- NbWSe4 (space group P-6m2), Sb substituting for W, 1 in 4: DFT-LDA (remark: doubtful: it includes the strain energy of another functional's geometry) substitution energy 3.50 eV
- Sn4Ge2Se3Te3 (space group Pm), tellurium-site antimony (site 1 of 3), 1 in 6: GGA-PBE (remark: doubtful: it includes the strain energy of another functional's geometry) substitution energy 0.72 eV